Calculated properties

1. clean W(110) surface versus an a-SiO$_2$ surface with 4.1 OH groups per nm², initial uptake of MoOCl4 after the inhibitor bis(dimethylamino)dimethylsilane (100 Pa; a full layer wherever it stays), precursor at 10 Pa: transition-state theory on rev-vdW-DF2//r2SCAN+rVV10 (no better than guessing on published processes) (remark: this method missed its lab check on sticking probabilities; first steps on ideal surfaces, not a film's selectivity; one patch of a glass that a learned potential made; the slab has a lower form; this approach missed its lab check on selectivity; uptake on W(110) is rough) log10(R_W(110)/R_SiO$_2$) for uptake at 250 °C 10.2